Calculated properties

Calculations on gaseous Mo(CO)3(PMe3)⁻ (doublet, anion of: tricarbonyl(trimethylphosphine)molybdenum) with ωB97X-D3(BJ) yield a highest Hirshfeld spin population on one carbonyl ligand of 0.22 and a trimethylphosphine ligand spin population (Hirshfeld analysis) of 0.17.
Calculations on gaseous W(CO)4(NCMe)⁻ (doublet, anion of: (acetonitrile)tetracarbonyltungsten) with ωB97X-D3(BJ) yield a highest Hirshfeld spin population on one carbonyl ligand of 0.25 and a Hirshfeld spin population on the acetonitrile ligand of 0.12.
Calculations on gaseous Ru(CO)3(NH3)⁻ (doublet, anion of: amminetricarbonylruthenium) with ωB97X-D3(BJ) yield a highest Hirshfeld spin population on one carbonyl ligand of 0.23 and a Hirshfeld spin population on coordinated ammonia of 0.06.
With ωB97X-D3(BJ), we obtain for gaseous Ru(CO)3(NMe3)⁺ (doublet, cation of: tricarbonyl(trimethylamine)ruthenium) a highest Hirshfeld spin population on one carbonyl ligand of 0.01 and a Hirshfeld spin population on the trimethylamine ligand of 0.02.
Calculations on gaseous Mo(CO)4(NH3)⁻ (doublet, anion of: amminetetracarbonylmolybdenum) with ωB97X-D3(BJ) yield a highest Hirshfeld spin population on one carbonyl ligand of 0.27 and a Hirshfeld spin population on coordinated ammonia of 0.04.
With ωB97X-D3(BJ), we obtain for gaseous Ru(CO)4(PH3)⁻ (doublet, anion of: tetracarbonyl(phosphine)ruthenium) (remark: the ion is at best metastable) a highest Hirshfeld spin population on one carbonyl ligand of 0.64 and a spin population on the PH3 fragment from Hirshfeld analysis of 0.07.
Calculations on gaseous Ru(CO)3(py)⁺ (doublet, cation of: tricarbonyl(pyridine)ruthenium) with ωB97X-D3(BJ) yield a highest Hirshfeld spin population on one carbonyl ligand of 0.01 and a Hirshfeld spin population on the pyridine ligand of 0.02.
With ωB97X-D3(BJ), we obtain for gaseous Fe(CO)3(NCMe)⁻ (doublet, anion of: (acetonitrile)tricarbonyliron) a highest Hirshfeld spin population on one carbonyl ligand of -0.01 and a Hirshfeld spin population on the acetonitrile ligand of 0.05.
With ωB97X-D3(BJ), we obtain for gaseous W(CO)2(NO) (name: dicarbonyl(nitrosyl)tungsten) a highest Hirshfeld spin population on one carbonyl ligand of 0.17 and a Hirshfeld spin population on the nitrosyl ligand of 0.41.
With ωB97X-D3(BJ), we obtain for gaseous Mo(CO)4(SMe2)⁻ (doublet, anion of: tetracarbonyl(dimethyl sulfide)molybdenum) a highest Hirshfeld spin population on one carbonyl ligand of 0.27 and a Hirshfeld spin population on the dimethyl sulfide ligand of 0.07.
Calculations on gaseous Ru(CO)4(PF3)⁻ (doublet, anion of: tetracarbonyl(trifluorophosphine)ruthenium) with ωB97X-D3(BJ) yield a highest Hirshfeld spin population on one carbonyl ligand of 0.63 and a Hirshfeld spin population on the trifluorophosphine ligand of 0.04.
With ωB97X-D3(BJ), we obtain for gaseous Mo(CO)3(PH3)⁻ (doublet, anion of: tricarbonyl(phosphine)molybdenum) a highest Hirshfeld spin population on one carbonyl ligand of 0.21 and a spin population on the PH3 fragment from Hirshfeld analysis of 0.17.